First-principles data

HSE06 + Boltzmann transport with a constant mean free path gives Ba2Nb5O9 in P4/mmm (r2SCAN structure) (remark: the same calculation in r2SCAN missed its lab check; so anisotropic that a polycrystal's value can lie far from the mean) an apparent carrier density from the size of the mean Hall coefficient at 295 K of 1.65 ×10²² cm⁻³ and a Hall mobility at 295 K per nm of mean free path of 1.16 cm²/(V s).